{"compound": "C2CeCo", "space_group": "#9", "method": "r2SCAN meta-GGA", "mass density [g/cc]": 7.25, "formation energy with respect to competing phases [meV/atom]": -95, "E_coh [eV atom⁻¹]": 6.31, "N(E_F) [per eV per atom]": 0.65}
{"compound": "FeN2Y", "space_group": "#122", "method": "r2SCAN meta-GGA", "mass density [g/cc]": 5.11, "E_coh [eV atom⁻¹]": 5.46}